First-principles data

Crystal, Space group, Functional, Result
WMo2Te2Se4, P3m1, r2SCAN+rVV10, gap slope with pressure 19.2 meV/GPa; calculated gap slope with log volume -0.64 eV; calculated least direct gap slope with log volume -1.79 eV; hydrostatic bulk modulus 33.3 GPa
wurtz-kesterite Ag2ZnSiS4, -, DFT-r2SCAN, gap slope with pressure 48.9 meV/GPa; calculated gap slope with log volume -3.27 eV; calculated least direct gap slope with log volume -3.12 eV; hydrostatic bulk modulus 66.8 GPa
BaAg2GeSe3S, P1, r2SCAN+rVV10, gap slope with pressure -56.3 meV/GPa; calculated gap slope with log volume 2.16 eV; calculated least direct gap slope with log volume 2.16 eV; hydrostatic bulk modulus 38.4 GPa
BiF5, C2/c, r2SCAN+rVV10, gap slope with pressure -47.9 meV/GPa; calculated gap slope with log volume 0.96 eV; calculated least direct gap slope with log volume 1.30 eV; hydrostatic bulk modulus 20.1 GPa
Gd2(CN2)NI, Cmmm, DFT-r2SCAN, gap slope with pressure 5.5 meV/GPa; calculated gap slope with log volume -0.46 eV; calculated least direct gap slope with log volume -0.46 eV; log moment slope with log volume 0.01; hydrostatic bulk modulus 84.1 GPa
barium zinc fluoride BaZn2F6, C2/m, DFT-r2SCAN, gap slope with pressure 23.8 meV/GPa; calculated gap slope with log volume -1.27 eV; calculated least direct gap slope with log volume -1.83 eV; hydrostatic bulk modulus 53.3 GPa
scandium rhodium sulfide Sc3RhS6, R-3, DFT-r2SCAN, gap slope with pressure -18.8 meV/GPa; calculated gap slope with log volume 1.43 eV; hydrostatic bulk modulus 76.1 GPa
silver palladium fluoride Ag2PdF5, Immm, DFT-r2SCAN, gap slope with pressure 0.6 meV/GPa; calculated gap slope with log volume -0.04 eV; calculated least direct gap slope with log volume -0.03 eV; log moment slope with log volume 0.28; hydrostatic bulk modulus 61.3 GPa
Mg6SiO8, Fm-3m, DFT-r2SCAN, gap slope with pressure 59.2 meV/GPa; calculated gap slope with log volume -9.39 eV; calculated least direct gap slope with log volume -9.14 eV; hydrostatic bulk modulus 159 GPa
PbSe2, Pnnm, r2SCAN+rVV10, gap slope with pressure -206 meV/GPa; calculated gap slope with log volume 7.08 eV; calculated least direct gap slope with log volume 1.73 eV; hydrostatic bulk modulus 34.3 GPa
magnesium zinc oxide Mg2ZnO3, Cmc2_1, DFT-r2SCAN, gap slope with pressure 30.1 meV/GPa; calculated gap slope with log volume -3.97 eV; calculated least direct gap slope with log volume -3.97 eV; hydrostatic bulk modulus 132 GPa
barium iron oxide Ba2Fe6O11, Pnnm, r2SCAN+U, gap slope with pressure -7.1 meV/GPa; calculated gap slope with log volume 0.70 eV; calculated least direct gap slope with log volume 0.84 eV; log moment slope with log volume 0.09; hydrostatic bulk modulus 97.7 GPa
AgNb3O8, Ibam, DFT-r2SCAN, gap slope with pressure -8.0 meV/GPa; calculated gap slope with log volume 1.50 eV; calculated least direct gap slope with log volume 1.73 eV; hydrostatic bulk modulus 189 GPa
barium titanium molybdenum oxide Ba3TiMoO8, R3m, DFT-r2SCAN, gap slope with pressure 6.1 meV/GPa; calculated gap slope with log volume -0.42 eV; calculated least direct gap slope with log volume -0.56 eV; hydrostatic bulk modulus 69.6 GPa
C10H6Cl2N2S2, P-1, r2SCAN+rVV10, gap slope with pressure -136 meV/GPa; calculated gap slope with log volume 1.72 eV; calculated least direct gap slope with log volume 1.22 eV; hydrostatic bulk modulus 12.6 GPa
cobalt metavanadate, P2_1/c, r2SCAN+U, gap slope with pressure -21.1 meV/GPa; calculated gap slope with log volume 2.46 eV; calculated least direct gap slope with log volume 2.47 eV; log moment slope with log volume 0.09; hydrostatic bulk modulus 117 GPa